First-principles data

compound  symmetry  case  functional  remark  result
reaction Pt(CH3)2(Cp)* → Pt(CH3)(Cp)* + CH3* on Si-terminated PtSi(011) (axes b < a < c)  -  -  harmonic transition-state theory on optB88-vdW//rev-vdW-DF2  the same calculation in rev-vdW-DF2 missed its lab check on barriers; the barrier may be far too high, as the path may not begin at the reactant's lowest pose  log10 of the forward rate constant in s⁻¹ (200 °C) 5.3; log10 of the forward rate constant in s⁻¹ (300 °C) 6.7; log10 of the forward rate constant in s⁻¹ (400 °C) 7.8
iodine transfer from adsorbed SiI2OCH(CH2N(CH3)2)(CH3) to the Ni-terminated δ-Ni2Si(100) surface (b < a < c cell) leaving adsorbed SiIOCH(CH2N(CH3)2)(CH3)  -  -  RPBE//rev-vdW-DF2  -  activation barrier from the adsorbed reactant 0.14 eV
amorphous indium gallium zinc oxide with an atomic ratio of In:Ga:Zn = 1:3:2  -  O atom (bonded to 2 Ga and 1 Zn; 3.35 Å from the defect) at interstitial H (charge -1; as a hydroxyl; nearest metals Ga at 2.4 Å, Zn at 2.5 Å, Zn at 2.5 Å, Zn at 2.7 Å and Ga at 2.7 Å)  DFT (r2SCAN)  such values missed their lab check; a learned potential made the glass; metals trap two of the electrons, and in HSE06 such forms are almost never as stable as charge +1; includes a lasting rearrangement of the glass  quadrupole coupling C_Q of ¹⁷O 5.29 MHz; field-gradient asymmetry η 0.58
InGaZnO4 with an amorphous structure  -  O atom (neighbours Ga at 1.83 Å (which has 4 O), Ga at 1.92 Å (3 O), In at 2.18 Å (6 O); 3.03 Å from the defect) at an O vacancy holding one H (charge -1; as H on metal; the missing O was bonded to 2 Ga and 1 Zn; nearest metals Ga at 1.6 Å, Zn at 1.6 Å, Ga at 1.9 Å, Zn at 3.6 Å and Ga at 3.8 Å)  DFT (r2SCAN)  not checked against measurements; a learned potential made the glass; metals trap two of the electrons, and in HSE06 such forms are almost never as stable as charge +1; includes a lasting rearrangement of the glass; without the cell's charged background, about 0.2 eV higher per unit of positive charge; with the core hole its sign may differ  initial-state O 1s binding-energy shift (relative to its element's mean in the defect-free film) -0.06 eV; initial-state O 1s binding-energy shift (relative to the same atom without the defect) -0.37 eV
a-Al2O3 with a surface fluorine concentration of 7.2 at./nm²  -  etch step *AlF + HF(g) → *AlF-F + H (on 1 O) (HF splitting its H-F bond), at a site with one Al that starts bonded to F at 1.78, O at 1.80, O at 1.88, O at 1.88 and O at 1.88 Å, 1.11 nm² cell  r2SCAN+rVV10  a surface atom is also pulled from its site; one patch of a glass that a learned potential made; one site of one small amorphous model; the surface is metastable, as it has a lower form  length of the new Al-F bond in the product 1.64 Å
amorphous Ga-Zn oxide (Ga:Zn = 2:1)  -  Ga atom (neighbours O at 1.77, 1.83 and 1.83 Å; H at 1.73 Å; nearest metal Zn at 2.73 Å; 1.73 Å from the defect) at an O vacancy holding two H (charge +1; as two H on metals; the missing O was bonded to 2 Ga and 1 Zn; nearest metals Zn at 1.8 Å, Ga at 1.9 Å, Ga at 2.2 Å, Ga at 3.0 Å and Ga at 3.3 Å)  LAK on r2SCAN geometries  a learned potential made the glass; the structure isn't a minimum in HSE06; the isotropic part lacks core polarization; this form is never the stable one in HSE06  isotropic ⁶⁹Ga hyperfine coupling -69.9 MHz; principal ⁶⁹Ga hyperfine value (smallest in size) -22.8 MHz; principal ⁶⁹Ga hyperfine value (middle in size) -91.1 MHz; principal ⁶⁹Ga hyperfine value (largest in size) -95.7 MHz
Li-P co-doped wurtzite AlN with 8.33% Li and 8.33% P on the cation sites  -  fully relaxed, single Al40Li4P4N48 SQS  r2SCAN+rVV10  -  mean Born effective charge of N (perpendicular to c) -2.51 e; mean Born effective charge of N (along c) -2.65 e
H-doped asymmetric Σ75 (3 -4 0)/(2 -11 10) grain boundary (52.2°) in CsCl-type NiAl  -  energetically lowest configuration sampled, 3.25 solute atoms per square nanometre  DFT (PBEsol)  not checked against measurements  segregation energy from its most stable site in bulk NiAl (negative if bound) (mean per solute atom) -0.59 eV
near-interface Si dangling bond (back bonds: 2 Si, 1 O) in HfO2 on Si(001)  -  0.4 Å into the Si from interface 1, the upper (001) face of Si against HfO2, total charge +1, reaction: among the atoms of Si-H + H in a bond of the channel, a step that breaks Si-H, Si-O and Si-H and forms Si-Si, Si-H, O-H and Hf-O  HISS  one path at one site in one model; not checked against measurements  reaction energy (final less initial state) 0.89 eV
zircon-type HfSiO4  -  Ge substitutional on Hf (Ge_Hf), charge -1, spin 1/2, about C2v symmetry, nucleus: O with 1 Si at 1.60 Å and 1 Hf at 2.01 Å, 2.64 Å from the atom with the most spin, mean of 2 alike  hybrid DFT (HSE06)  this charge is never the stable one  isotropic ¹⁷O hyperfine coupling a -10.1 MHz; axial ¹⁷O hyperfine coupling b (A∥ = a + 2b) -4.21 MHz; quadrupole coupling eQVzz/h of ¹⁷O -3.46 MHz; field-gradient asymmetry η 0.02; net spin on the atom (in its Voronoi cell) 0.029 electrons; net s spin on the atom (in its PAW sphere) 0.001 electrons
[Cu(H2O)4]⁺(aq) + C3H6NO2⁻(aq) ⇌ [Cu(C3H6NO2)(H2O)](aq) + 3 H2O  -  ligand, in any protonation state: L-alaninate  r2SCAN-D4/SMD//B3LYP-D4 with no outer waters  the same calculation in ωB97M-V/SMD missed its lab check; the method's mean absolute error on like measurements is 8.8 log units  log10 of the binding constant at 25 °C 13.7
thermal ALD of Al3Sc on Al/Sc-terminated Al3Sc(111) from Sc(acac)3, then Al(CH3CH(CH2)CH3)3  -  doses: 10 Pa for 2 s then 100 Pa for 10 s, with 5 s purges, acac: acetylacetonate  a mean-field microkinetic model on r2SCAN+rVV10//rev-vdW-DF2 (worse than guessing on published processes)  this model missed its lab check; the model has no sink for the precursor's carbon, so any that stays limits growth; no growth of Al3Sc, with solid Sc2O3 favoured; that may be false, as this functional puts deposition too far uphill  net Al growth per cycle (100 °C) 0.00 atoms/nm²; net Sc growth per cycle (100 °C) 0.00 atoms/nm²
an isolated pair of neutral Li and In atoms  -  lowest electronic state found, the interaction energy over the bare nuclei's repulsion  scalar-relativistic r2SCAN  not checked against measurements  screening function (2.4 Å apart) -0.000770
Si0.5Ge0.5(100)-(2×1):H (one H per dimer atom)  -  etch step (*GeH)(*Si)2SiH + H2O(g) → (*GeH)(*Si)SiH(OH) + *SiH (H2O breaking the Si-Si back bond), central Si, starting bonds to H/Si/Si/Ge = 1.49/2.35/2.36/2.46 Å, dissociation of the 2.36 Å bond, 1.22 nm² per cell  RPBE//r2SCAN+rVV10  r2SCAN+rVV10 missed its lab check on barriers; one random arrangement of the alloy  activation barrier (from the adsorbed state) 1.57 eV; transition-state energy (relative to the separated reactants) 1.68 eV; reverse barrier 1.41 eV; overall barrier (largest rise from any state to a later one) 1.68 eV
2H-AlN  -  Cl substitutional on N (Cl_N), charge -1, spin 1/2, about Cs symmetry, nucleus: Al with 4 N at 1.83 to 1.90 Å, 5.22 Å from the atom with the most spin, mean of 4 alike  PBEsol on HSE06 geometries  -  quadrupole coupling eQVzz/h of ²⁷Al -3.51 MHz; net spin on the atom (in its Voronoi cell) 0.005 electrons
W  Im-3m  O migration by the interstitial mechanism, path: the lowest for long-range travel  DFT (PBEsol)  -  migration barrier 0.19 eV
SiCl4 on clean GaP(110)  -  undissociated, 0.80 molecules/nm²  r2SCAN+rVV10  this method missed its lab check; at best metastable, as a reacted form is lower in r2SCAN+rVV10  adsorption energy (negative if bound) -0.50 eV
gas-phase reaction WCl2(OH)4 → WCl2(OH)3 + OH  -  -  a collision-limit estimate on PBE0-D3(BJ)  not checked against measurements  log10 of an upper bound on the high-pressure rate constant in s⁻¹ (200 °C) -14.6; log10 of an upper bound on the high-pressure rate constant in s⁻¹ (300 °C) -8.8; log10 of an upper bound on the high-pressure rate constant in s⁻¹ (400 °C) -4.8
alpha-quartz SiO2  -  C substitutional on O (C_O), spin-polarized, total moment 1 μB at charge state -1 and 0 μB at charge state -2  DFT (r2SCAN)  one vibration describes it poorly; such barriers missed their lab check, and real ones can be far lower  classical capture barrier from the configuration-coordinate curves (electron capture at charge -1) 0.19 eV; Marcus capture barrier (electron capture at charge -1) 0.00 eV; Marcus capture barrier (hole capture at charge -2) 1.07 eV
reactant complex of the gas-phase protolysis CuCl + (CH3)2NNH2 → Cu(CH3N(CH3)NH) + HCl  -  singlet spin state  ωB97M-V//ωB97X-D3(BJ)  not checked against measurements  enthalpy at 298 K relative to the separated reactants -160.5 kJ/mol
indium gallium oxide (amorphous, 1 In per 1 Ga)  -  In atom (bonded to 5 O; 2.92 Å from the defect) at an O vacancy (charge 0; the missing O was bonded to 1 In and 2 Ga; nearest metals Ga at 1.7 Å, Ga at 1.7 Å, In at 2.5 Å, In at 2.9 Å and Ga at 3.2 Å)  HSE06 on r2SCAN geometries  such values missed their lab check, which had only other elements; a learned potential made the glass  quadrupole coupling C_Q of ¹¹⁵In -230 MHz
cubic InAs  F-43m  interstitial-type Frank partial dislocation, (111) stacking fault bounded by 1/3⟨111⟩ partials running along ⟨110⟩, minimum-energy core found, arrayed dipoles with a core-to-core spacing of 22 Å  DFT (r2SCAN)  not checked against measurements; the cell has little or no gap, so it may not be converged  shortest In-As bond (at the As core) 2.55 Å; longest In-As bond (at the As core) 2.97 Å; shortest As-As bond (at the As core) 2.39 Å; longest As-As bond (at the As core) 2.46 Å
Al in place of one Ti atom 4.2 Å below the TiN(100) surface  -  -  BEEF-vdW on rescaled rev-vdW-DF2 geometries  the same calculation in rev-vdW-DF2 missed its lab check on pure metals  substitution energy (Al taken from solid Al, Ti returned to solid Ti) 1.54 eV
a-Si3N4 slab terminated by NH2 (4.3 nm⁻²) and NH (4.3 nm⁻²)  -  reaction [C11H19O2]* + MoCl5 → Cl* + [C11H19O2]MoCl4 at a full inhibitor layer of 2,2,6,6-tetramethyl-3,5-heptanedione (enol) (bound by Hthd + NH2* → C11H19O2* + NH3; 1.7 per nm²), less one molecule per cell,, 1.16 nm² periodic slab model  optB88-vdW//r2SCAN+rVV10  not checked against measurements; its edge-sharing tetrahedra may be unusually reactive; one patch of a glass that a learned potential made; the reference layer relaxed to a lower form; the slab has a lower form  reaction energy (from the separated reactants to the separated products) -0.60 eV
cyclo[C(CHC)CCCHCHCH]* + O* → cyclo[C(CC)CCCHCHCH]* + OH* on Mo(321)  -  -  RPBE//rev-vdW-DF2  not checked against measurements  reaction energy (each species adsorbed separately) 0.48 eV
monoclinic HfO2  P21/c  interstitial N, charge +2, spin 1/2, about C1 symmetry, nucleus: Hf with 7 O at 2.03 to 2.26 Å and 1 N at 2.93 Å, 2.93 Å from the atom with the most spin  r2SCAN on HSE06 geometries  -  net spin on the atom (in its Voronoi cell) 0.008 electrons
gaseous Te(SiH3)  -  name: (silyl)tellurium  binary-encounter-Bethe (BEB) theory on Hartree-Fock orbitals with an ωB97M-V threshold  not checked against measurements  electron-impact ionization rate coefficient (Maxwellian electrons, kT = 2 eV) 6.3e-16 m³/s; electron-impact ionization rate coefficient (Maxwellian electrons, kT = 3 eV) 4.1e-15 m³/s; electron-impact ionization rate coefficient (Maxwellian electrons, kT = 5 eV) 2.1e-14 m³/s; electron-impact ionization rate coefficient (Maxwellian electrons, kT = 10 eV) 9e-14 m³/s
Co substituting for Si at the coincidence interface of Si-terminated CoSi2(111) with bcc Ta(110)  -  interfacial area of 1.22 nm² per antisite, 5:8 surface-cell matching, rotated 24.7°, strains of 0.5% and -1.5% applied to Ta  RPBE  not checked against measurements; an idealized interface, with no sites tried inside the Ta; the antisite atom relaxes over 1 Å off that site  segregation energy from a substitutional site in bulk CoSi2 (negative if bound) (most stable site) -1.02 eV
the gas-phase dissociation MoO2Cl(NEt2)⁺ → MoOCl(NEt2) + O⁺  -  -  ωB97M-V//ωB97X-D3(BJ)  not checked against measurements; a ground state's spin is unsure; the ion is at best metastable  dissociation energy at 0 K 11.25 eV
hexagonal LuCuSn  P63/mmc  structure optimized with r2SCAN  DFT (PBEsol)  -  product ρλ of resistivity and mean free path (constant mean free path, along a) 18.4 ×10⁻¹⁶ Ω m²; product ρλ of resistivity and mean free path (constant mean free path, along c) 32.8 ×10⁻¹⁶ Ω m²; product ρλ of resistivity and mean free path (constant mean free path, from the conductivity's mean over directions) 21.6 ×10⁻¹⁶ Ω m²
a free-standing (110) film of 6 cation layers cut from tetragonal (P42/nmc) ZrO2  -  indexed on a 3.6 × 3.6 × 5.2 Å cell, 1×2 cell, bare, held to its symmetry  HSE06 on r2SCAN+rVV10 geometries  this method missed its lab check; keeps its phase only while its symmetry is held; the k-mesh can miss a band edge  ionisation energy (from the bulk band edge, mean of both faces) 9.14 eV
amorphous indium gallium zinc oxide with an atomic ratio of In:Ga:Zn = 2:1:1  -  O vacancy (charge +1)  HSE06 on r2SCAN geometries  not checked against measurements; a learned potential made the glass; such forms are almost never the stable ones; some sites may ionize in a larger cell  standard deviation of the whole ESR pattern from In, Ga and H hyperfine splittings (mean over 24 sites) 223.9 mT; standard deviation of the whole ESR pattern from In, Ga and H hyperfine splittings (lowest of 24 sites) 61.9 mT; standard deviation of the whole ESR pattern from In, Ga and H hyperfine splittings (highest of 24 sites) 443.8 mT; scatter (1σ) of the standard deviation of the whole ESR pattern from In, Ga and H hyperfine splittings (over 24 sites) 122.2 mT